DFT-PBE predicts that the Fe-Ru compound FeRu [#123] (remark: doubtful) has a density of states within about 0.2 eV of the Fermi level of 1.339 states/eV per atom and a mean Fermi velocity of 4.474 10⁵ m/s. DFT-PBEsol gives the (112̄0) surface plane of Ir-Cu compound IrCu [#187] (4.0 Å film) a density of states within about 0.2 eV of the Fermi level of 1.108 states/eV per atom. DFT-PBE predicts that CNZr₄ [#65] has a density of states within about 0.2 eV of the Fermi level of 0.628 states/eV per atom. DFT-PBE gives the (110) surface plane of Ti-W-Rh compound TiWRh₂ [#123] (3.9 Å film) (remark: doubtful) a density of states within about 0.2 eV of the Fermi level of 0.606 states/eV per atom. PBE+D3(BJ) gives a (101̄0)-oriented CGeSi₂ surface [#186] (5.9 Å film) a density of states within about 0.2 eV of the Fermi level of 0.427 states/eV per atom. DFT-PBEsol predicts that epsilon-iron has a density of states within about 0.2 eV of the Fermi level of 1.202 states/eV per atom and a mean Fermi velocity of 3.758 10⁵ m/s. rSCAN predicts that the (010) surface of Sn2GeSi [Cm] (8.3 Å film) (remark: doubtful) has a density of states within about 0.2 eV of the Fermi level of 0.448 states/eV per atom. DFT-PBEsol gives the (100) surface plane of vanadium rhenium silicide VReSi₄ [#12] (19.1 Å film) a density of states within about 0.2 eV of the Fermi level of 0.373 states/eV per atom. DFT (LDA) gives a (110) film of InTe (about 13 Å thick, with Ga for the outermost In) a density of states within about 0.2 eV of the Fermi level of 0.464 states/eV per atom. DFT-PBE predicts that a (100)-oriented rutile vanadium dioxide surface [#136] (9.2 Å film) has a density of states within about 0.2 eV of the Fermi level of 0.406 states/eV per atom, a spin polarisation near the Fermi level of 97.94 % and a largest spin moment on one atom of 1.376 μB. DFT (r2SCAN) gives the (100) surface of Pd2GeSi [P21] (4.9 Å film) a density of states within about 0.2 eV of the Fermi level of 0.239 states/eV per atom. DFT-PBEsol gives the (100) surface of Ti2Co4AgAl [Cmmm] (6.0 Å film) a density of states within about 0.2 eV of the Fermi level of 0.653 states/eV per atom. DFT (r2SCAN) predicts that the (001) surface of LaGa2 [Imma] (4.2 Å film) has a density of states within about 0.2 eV of the Fermi level of 0.955 states/eV per atom. DFT-PBEsol gives the (110) surface of Ac [Fm-3m] (7.8 Å film) (remark: doubtful) a density of states within about 0.2 eV of the Fermi level of 1.677 states/eV per atom. DFT (r2SCAN) gives a (010)-oriented CoGePtSi surface [#26] (18.1 Å film) a density of states within about 0.2 eV of the Fermi level of 0.289 states/eV per atom. DFT-PBEsol gives the (100) surface plane of Fe-Co-Ni compound FeCo₂Ni₂ [#12] (14.2 Å film) a density of states within about 0.2 eV of the Fermi level of 1.143 states/eV per atom, a spin polarisation near the Fermi level of -70.00 % and a largest spin moment on one atom of 2.629 μB. DFT-PBEsol predicts that the (111) surface of L12 Fe3Pt [Pm-3m] (8.5 Å film) has a density of states within about 0.2 eV of the Fermi level of 1.216 states/eV per atom, a spin polarisation near the Fermi level of -60.17 % and a largest spin moment on one atom of 2.782 μB. DFT (LDA) predicts that the (112̄0) surface plane of Ti-Cu compound TiCu [#187] (5.3 Å film) has a density of states within about 0.2 eV of the Fermi level of 1.285 states/eV per atom. DFT-PBE gives the (010) surface plane of palladium nickel germanide PdNiGe₂ [#11] (3.5 Å film) (remark: doubtful) a density of states within about 0.2 eV of the Fermi level of 0.692 states/eV per atom. DFT-PBEsol predicts that the (010) surface plane of Pt-Cu compound PtCu₂ [#11] (6.7 Å film) has a density of states within about 0.2 eV of the Fermi level of 0.503 states/eV per atom. LDA (VWN) predicts that a (110)-oriented rock-salt hafnium nitride surface (9.6 Å film) has a density of states within about 0.2 eV of the Fermi level of 0.429 states/eV per atom. DFT (r2SCAN) predicts that the (100) surface plane of Ni-Al compound NiAl₅ [#12] (6.7 Å film) has a density of states within about 0.2 eV of the Fermi level of 0.459 states/eV per atom. DFT (LDA) gives fcc ruthenium a density of states within about 0.2 eV of the Fermi level of 1.105 states/eV per atom and a mean Fermi velocity of 6.674 10⁵ m/s. DFT-PBEsol predicts that a (112̄0)-oriented film of calcium aluminum silicide CaAl₂Si₂ (about 8 Å thick, with Y for the outermost Ca) has a density of states within about 0.2 eV of the Fermi level of 0.463 states/eV per atom. DFT-PBEsol gives the (11-20) surface of LiIr [P-6m2] (7.9 Å film) a density of states within about 0.2 eV of the Fermi level of 0.794 states/eV per atom. DFT (LDA) predicts that rock-salt tantalum carbide has a density of states within about 0.2 eV of the Fermi level of 0.305 states/eV per atom and a mean Fermi velocity of 9.758 10⁵ m/s. RPBE predicts that the (010) surface plane of cobalt gold selenide CoAuSe₄ [#14] (6.0 Å film) (remark: doubtful) has a density of states within about 0.2 eV of the Fermi level of 0.545 states/eV per atom. DFT-PBEsol predicts that CrSi2-type tantalum digermanide has a density of states within about 0.2 eV of the Fermi level of 0.380 states/eV per atom. DFT-PBE gives a (100) film of AgCuAl (about 8 Å thick, with Pt for the outermost Ag) (remark: doubtful) a density of states within about 0.2 eV of the Fermi level of 0.370 states/eV per atom. DFT-PBE predicts that the Mg-Hg compound MgHg₂ [#139] has a density of states within about 0.2 eV of the Fermi level of 0.285 states/eV per atom and a mean Fermi velocity of 10.27 10⁵ m/s. DFT-PBE gives a (001)-oriented alpha-tungsten disilicide surface (11.7 Å film) a density of states within about 0.2 eV of the Fermi level of 0.495 states/eV per atom. DFT-PBEsol predicts that MnP-type ZrTe [Pnma] has a density of states within about 0.2 eV of the Fermi level of 0.394 states/eV per atom.